Calculated properties

formula, space group, functional, ρλ figure of merit for basal-plane transport [10⁻¹⁶ Ω m²], ρλ along the c-axis [10⁻¹⁶ Ω m²]
Zr₂ZnGa, "P4/mmm, tetragonal", r2SCAN meta-GGA, 9.250, 28.95